B-tantala, W in an interstitial position
functional: HSE
distance from the W atom to its nearest neighbour, O (charge +6): 1.81 Å
distance from the W atom to its nearest neighbour, O (charge +5): 1.82 Å
distance from the W atom to its nearest neighbour, O (charge +4): 1.83 Å
distance from the W atom to its nearest neighbour, O (charge +2): 1.98 Å
distance from the W atom to its nearest neighbour, O (charge +1): 2.04 Å
distance from the W atom to its nearest neighbour, O (charge 0): 2.07 Å

bare (0001) face of beta-Si₃N₄, Al atom (bonded to 3 C, and to N of the surface) of intact adsorbed AlMe3, coverage 0.67 per nm²
functional: r²SCAN ΔSCF on r²SCAN+rVV10 geometries
remark: its lab check passed, but had no case like this; the surface is metastable, as it has a lower form; its calibration, in a metal, may not carry over; at best metastable, as a reacted form is lower
core-level Al 2p3/2 binding energy (from the vacuum level of the adsorbate-free surface, calibrated to one measured line): 81.04 eV

GaP (gallium phosphide), Cl-for-P substitution, charge +2, no free-carrier scattering, 1e20 defects/cm³
functional: PBEsol (partly with r²SCAN force constants) + T-matrix and Boltzmann transport
remark: the same calculation in r2SCAN missed its lab check on dopants that give free carriers; the defect's scattering is probably a little low
reduction of the lattice thermal conductivity at 300 K: 63 %
added thermal resistivity at 300 K: 18 m K/kW

AlCl3 adsorbed on α-quartz SiO2(10-10) with 7.6 vicinal silanols per nm², coverage 0.76 per nm², intact
functional: CCSD(T)-corrected RPA+rSE//r²SCAN+rVV10
remark: not checked against measurements; counts from the monomer, though the vapour can be largely dimers
adsorption energy (negative if bound): -1.68 eV

reaction Co(Me-amd)* → Co* + Me-amd* on Al/Co-terminated CoAl(110), Me-amd: N,N'-dimethylacetamidinate
functional: rev-vdW-DF2
remark: the program warned about an electronic state
Co-N distance in the transition state (breaking bond): 2.44 Å
magnitude of the transition state's imaginary frequency (rigid slab): 51 cm-1
net Bader charge on the adsorbate in the transition state: -0.95 e
zero-point correction to the forward barrier: 0.01 eV

Ru(0001), with a quarter layer of O in hcp hollows (2×2), surface Ru atom (bonded to H, O and 9 Ru, and to As of the adsorbate; 1.0 Å below the adsorbate-free surface's top heavy atom; one of 2 alike) beside reacted AsH3 (split into As (on Ru) and 3 × H (on Ru)), coverage 0.99 per nm²
functional: r²SCAN ΔSCF on r²SCAN+rVV10 geometries
remark: its lab check passed, but had no case like this; other products may be lower
core-level Ru 3d5/2 binding energy (from the Fermi level, calibrated to one measured line): 280.06 eV
core-level Ru 3d5/2 binding-energy shift (relative to the substrate's own line): 0.06 eV
initial-state part of the Ru 3d5/2 shift (relative to the substrate's own line): 0.09 eV
final-state (screening) part of the Ru 3d5/2 shift (relative to the substrate's own line): -0.03 eV

the gas-phase dissociative ionization e⁻ + CrO2I2 → CrO2I⁺ + I + 2 e⁻
functional: ωB97M-V//ωB97X-D3(BJ)
remark: not checked against measurements; unsure, as CCSD(T) disagrees; the double hybrid and the other functionals disagree; includes a large, rough spin-orbit shift; a ground state's spin is unsure; spin-contaminated
thermochemical threshold energy at 0 K: 11.35 eV

aqueous conversion of [Bi(C6H5N3)(OH)(H2O)6]²⁺ (distorted dodecahedral, singlet, ligand bound by 1 ring N, protonated at ring N) to [Bi(C6H4N3)(H2O)7]²⁺ (dodecahedral, singlet, ligand bound by 1 ring N), balanced by liquid water; ligand, in any protonation state: benzotriazole
functional: LC-ωPBE-D3(BJ)/SMD//B3LYP-D4 with no outer waters
remark: not checked against measurements
standard Gibbs energy change at 25 °C: 9.9 kJ/mol

F-doped silicon oxide (SiOF) with 7 at.% F (amorphous Si₃₆F₈O₆₈ model), reaction Si-F + HBr → Si-Br + HF of one molecule with one Si-F bond, at one 1.58 Å bond picked as typical, with the attacked Si bonded to F at 1.58, O at 1.60, O at 1.60 and O at 1.63 Å, and the leaving F to 1 Si
functional: r²SCAN on r²SCAN+rVV10 geometries
remark: barely checked against measurements; the glass is a bond-switching model; probably about 0.2 eV too low, to judge by coupled cluster on molecules
transition-state energy (relative to the free gas and the empty glass): 1.94 eV
activation barrier (from the molecule's lowest state beside the bond): 1.77 eV

gas-phase dissociative electron attachment e⁻ + WOCl4(NCMe) → WOCl3(NCMe)⁻ + Cl, NCMe: acetonitrile
functional: r²SCAN-D4//ωB97X-D3(BJ)
remark: not checked against measurements; a ground state's spin is unsure
thermochemical threshold energy at 0 K: 0.97 eV

Ge-substituted anatase TiO₂ (1 Ge on Ti sites per 8 formula units), stress-free, space group P-42m, the ideal anatase cell's axes a ≤ b, single domain at 0 K and fixed strain
functional: r²SCAN+rVV10 with PBEsol's Born charges and ε∞
remark: this method missed its lab check
mean static permittivity: 36.8
static permittivity along a: 43.1
static permittivity along b: 43.1
static permittivity along c: 24.1

glassy Ga₂O₃, Ga atom (bonded to 4 O; 2.70 Å from the defect) at interstitial H (charge -1; as a hydroxyl; nearest metals Ga at 2.4 Å, Ga at 2.7 Å, Ga at 2.8 Å, Ga at 2.9 Å and Ga at 3.1 Å)
functional: LAK on r²SCAN geometries
remark: such values missed their lab check; a learned potential made the glass; metals trap two of the electrons, and in HSE06 such forms are almost never as stable as charge +1; the sign means little, as η is near 1
quadrupole coupling C_Q of ⁷¹Ga: -29.0 MHz

an O vacancy near the interface of amorphous HfO2 on amorphous In3GaZn2O8, 5.1 Å into the amorphous HfO2 from interface 1, total charge +2, reaction: H in the O vacancy + H on a nearby anion → the vacancy + H2
functional: HISS + transition-state theory with a kT/h prefactor
remark: one path at one site in one model; not checked against measurements
log10 of the zero-point-corrected reverse rate per second (at 125 °C): 6.1
log10 of the zero-point-corrected reverse rate per second (at 400 °C): 9.1

bare W(110) surface, SiH2I2 adsorbed on a full inhibitor layer of (dimethylamino)trimethylsilane (bound by SiMe3(NMe2) → SiC5H14N* + ½ H2; 2.0 per nm²), less one molecule per cell,, 1.48 nm² cell
functional: transition-state theory on r²SCAN+rVV10
remark: not checked against measurements; with estimated vibrations
Arrhenius activation energy of molecular desorption (400 °C): 3.52 eV
log10 of the prefactor of molecular desorption in s⁻¹ (400 °C): 17.3
log10 of the rate constant of molecular desorption in s⁻¹ (250 °C): -16.7
log10 of the rate constant of molecular desorption in s⁻¹ (400 °C): -9.1
log10 of the rate constant of molecular desorption in s⁻¹ (550 °C): -4.3

amorphous HfO2 with 6.7 OH per nm², Cl atom (in ClMoO2; bonded to Mo; accepting an H bond from O) of the adsorbed product of the step O-H* + MoO2Cl2 → O-MoO2Cl* + HCl, coverage 0.84 per nm²
functional: PBEsol ΔSCF on r²SCAN+rVV10 geometries
remark: not checked against measurements; one small patch, and a learned potential made the glass; the product may have lower forms
core-level Cl 2p3/2 binding-energy shift (relative to Cl bonded to Mo in gaseous MoO2Cl2): -3.32 eV

the reaction SiF* → F* + Si* on Si/Ti-terminated Ti5Si3(0001)
functional: harmonic transition-state theory on optB88-vdW//rev-vdW-DF2
remark: the same calculation in rev-vdW-DF2 missed its lab check on barriers; the program warned about an electronic state
log10 of the forward rate constant in s⁻¹ (200 °C): 11.3
log10 of the forward rate constant in s⁻¹ (300 °C): 11.5
log10 of the forward rate constant in s⁻¹ (400 °C): 11.6
log10 of the backward rate constant in s⁻¹ (300 °C, per site at unit coverages): 1.1